[PET-OMat-S (machine-learned potential)] tetragonal KAgTe (space group No. 129), neutral silver monovacancy (V_Ag), 24-atom cell, from the pure elements: formation energy E_f = 0.36 eV
[DFT-PBEsol] hexagonal NbMoB4 (space group No. 191), neutral niobium monovacancy (V_Nb), 24-atom cell, from the pure elements: formation energy E_f = 2.24 eV
[optB88-vdW] tetragonal Ti2ReB2 (space group No. 127), neutral boron self-interstitial (B_i), 30-atom cell, from the pure elements (remark: doubtful: it includes the strain energy of another functional's geometry): formation energy E_f = 2.80 eV
[DFT (LDA)] tetragonal Pb2ZrTiO6 (PZT 50/50) (space group No. 99), neutral lead monovacancy (V_Pb) (site 2 of 2), 30-atom cell, from the pure elements (remark: doubtful: it includes the strain energy of another functional's geometry): formation energy E_f = 5.12 eV
[MACE-MPA-0 (machine-learned potential)] orthorhombic CdZn3S2Se2 (space group No. 35), neutral zinc-on-cadmium antisite (Zn_Cd), 32-atom cell, from the pure elements: formation energy E_f = -0.28 eV
[DFT (LDA)] trigonal Ge7C (space group No. 164), neutral germanium monovacancy (V_Ge) (site 5 of 7), 48-atom cell, Ge-rich (remark: doubtful: it includes the strain energy of another functional's geometry): formation energy E_f = 1.47 eV
[PBE+D3(BJ)] BiSb3SeTe5 (space group Cm), neutral Sb interstitial, 30-atom cell, from the pure elements: formation energy E_f = 2.06 eV
[MS2] trigonal Sn4Ge7Si (space group No. 156), neutral tin monovacancy (V_Sn) (site 2 of 4), 36-atom cell, from the pure elements (remark: doubtful: it includes the strain energy of another functional's geometry): formation energy E_f = 2.15 eV